At the r2SCAN level, Mn in an interstitial position in wurtzite AlN in P6_3mc shows a distance from the Mn atom to its nearest neighbour, N (charge +4) of 1.85 Å, a distance from the Mn atom to its nearest neighbour, N (charge +3) of 1.97 Å, a distance from the Mn atom to its nearest neighbour, N (charge +1) of 2.12 Å and a distance from the Mn atom to its nearest neighbour, N (charge -1) of 2.05 Å.
According to HSE06, Mn on the Y site in YAl3N4 (yttrium aluminum nitride) in Cm (ordered phase of the alloy) has a distance from the Mn atom to its nearest neighbour, N (charge -1) of 2.03 Å and a displacement of the Mn atom from the lattice site (charge -1) of 0.06 Å.
At the HSE06 level, Mn on the Ga site in wurtzite GaN shows a distance from the Mn atom to its nearest neighbour, N (charge -1) of 2.06 Å and a displacement of the Mn atom from the lattice site (charge -1) of 0.01 Å.
According to DD-RSH-CAM, Mn on the Si site in β-Si3N4 in P6_3/m has a distance from the Mn atom to its nearest neighbour, N (charge +3) of 1.80 Å, a displacement of the Mn atom from the lattice site (charge +3) of 0.09 Å, a distance from the Mn atom to its nearest neighbour, N (charge +2) of 1.81 Å, a displacement of the Mn atom from the lattice site (charge +2) of 0.07 Å, a distance from the Mn atom to its nearest neighbour, N (charge +1) of 1.81 Å and a displacement of the Mn atom from the lattice site (charge +1) of 0.07 Å.